DFT results

Crystal  Case  Method  Remark  E_t − E_v (+1/0), 4H-SiC [eV]
Si_C defect near the polar-face SiO₂/4H-SiC interface  5.8 Å into the 4H-SiC from interface 2, the C face, (000-1), of 4H-SiC against SiO2, at a site bonded to 4 Si  HISS  one site in one model; the same calculation in HSE06 missed its lab check  0.46